Simulation summary

subsurface B_i in WSi2(112) (tetragonal, Si termination), areal boron concentration 1.2 nm⁻², lowest-energy configuration with the atom 2.15–4.3 Å below the surface
functional: rev-vdW-DF2
remark: this method missed its lab check on pure metals; reference state: metastable, as a structure with a displaced host atom lies lower
ΔE vs. B(ads): -0.31 eV